Simulation summary

| Formula | Space group | System | Functional | Result |
|---|---|---|---|---|
| BeAl2O4 | Pnma | at 600 K | r2SCAN | frequency below which phonons contribute 50% of κ_L 175 cm-1; frequency below which phonons contribute 90% of κ_L 402 cm-1 |
| SrZn2Ti2O7 | Imm2 | at 600 K | r2SCAN | lattice thermal conductivity along the a axis 3.8 W/mK; b-axis lattice thermal conductivity 2.8 W/mK; κ_L along c 2.5 W/mK |